Simulation summary

Formula & Space group & Case & Functional & Result \\
\hline
ThAg₂ & P6/mmm, No. 191 & - & DFT (r2SCAN) & elastic constant C33 115.1 GPa; elastic constant C44 31.90 GPa; Poisson's ratio (Hill average) 0.319; longitudinal speed of sound in a polycrystal 3.584 km/s; transverse speed of sound in a polycrystal 1.848 km/s; elastic Debye temperature 217.0 K \\
bulk Janus 3R-MoSSe & - & - & PBE+D3(BJ) & elastic constant C33 59.21 GPa; elastic constant C44 22.45 GPa; Poisson's ratio (Hill average) 0.211 \\
ordered W₀.₅Mo₀.₅SeS & P6̄m2, No. 187 & 2/2 superlattice & r2SCAN+rVV10 & elastic constant C33 47.99 GPa; elastic constant C44 15.70 GPa; highest zone-centre vibration of the computed cell 428.7 cm⁻¹; Poisson's ratio (Hill average) 0.213 \\
CuAu-ordered GaP₀.₅As₀.₅ & - & - & PBEsol+D3(BJ) & elastic constant C33 121.1 GPa; elastic constant C44 59.43 GPa; Poisson's ratio (Hill average) 0.248; Vickers hardness (empirical estimate) 7.118 GPa; longitudinal speed of sound in a polycrystal 5.415 km/s; transverse speed of sound in a polycrystal 3.136 km/s \\